Crystal, Case, Method, Remark, log10[k_des(product) (s⁻¹)] at 250 °C
2×1-reconstructed Si(100) with both atoms of each dimer terminated by one H apiece, "reaction Si-H* + BuPO3H2 → Si-O2P(OH)Bu* + H2 (BuPO3H2 = butylphosphonic acid), 1.18 nm² slab cell, gas phase at 10 Pa", transition-state theory on ωB97M-V//r2SCAN+rVV10, not checked against measurements, 12.6